Computed values

compound, symmetry, method, plasma energy [eV], root-mean-square Fermi velocity [×10⁵ m/s], ρ·λ [×10⁻¹⁶ Ω m²], lowest plasma frequency ωp [eV], max. plasma freq. [eV], best-axis ρλ [×10⁻¹⁶ Ω m²]
Sr2RhCuAl4, Amm2, DFT-r2SCAN, 3.78, 5.30, 19.5, 3.15, 4.34, 15.5